[PBEsol] Pd₃AuTe₈ (space group No. 12), Au-site Cu, 1 in 4: substitution energy = 0.17 eV
[r²SCAN] HfCu2Al (space group P63/mmc), Ge substituting for Al, 1 in 8: lattice constant a = 4.160 Å, lattice constant c = 7.974 Å, mean distance from the doped site to its 6 nearest neighbours = 2.532 Å, change in volume per atom = -0.118 %
[v2-sregTM] BaGa (space group No. 139), (100) facet, 3.7 Å film: work function = 3.45 eV
[DSH] ordered KTa₀.₅Nb₀.₅O₃ (space group No. 8), neutral K vacancy (site 1 of 2), 30-atom cell (remark: doubtful: the k-mesh, or the interpolation on it, may be too coarse): calculated widest gap near the Fermi level = 3.380 eV [lab value: undoped KTa0.5Nb0.5O3 (alloy): band gap = 3.6 eV]